DFT results

[MACE-MPA-0 (machine-learned potential)] cubic HfNbCr4 (F-43m): shear modulus (Hill average) = 69.10 GPa, Young's modulus (Hill average) = 186.0 GPa, elastic constant C11 = 275.5 GPa, elastic constant C12 = 164.5 GPa, elastic constant C44 = 79.99 GPa, Poisson's ratio (Hill average) = 0.346
[MACE-MPA-0 (machine-learned potential)] tetragonal Mn3Si (P4/mmm): formation energy = -0.30 eV/atom; vs expt.: Mn3Si (Fm-3m): formation enthalpy -137 kJ/mol (298 K)
[PBEsol+SOC] trigonal Cu3AlNi2 (P3m1), same cell size and shape as Ru3AlNi2: density of states within about 0.2 eV of the Fermi level = 0.806 states/eV per atom, largest spin moment on one atom = 0.335 μB, largest orbital moment on one atom, in size = 0.049 μB
[PBEsol] tetragonal TaWRu6 (P4/mmm): phonon-limited resistivity at 300 K = 12.5 μΩ cm
[r²SCAN-L] hexagonal ScHf3Zr2 (P-62m): formation energy = -0.01 eV/atom
[WC] AuAlS2 (P2/c), +2.25% uniaxial strain along [001]: energy relative to the unstrained cell = 3.102 meV/atom, uniaxial stress, positive in tension = 2.424 GPa
[HSE06] triclinic Cu2CdSnS2TeSe (P1): mean electron effective mass = 0.11 m_e
[HSE06] VGe2 (I4/mmm): volume = 14.3 Å³/atom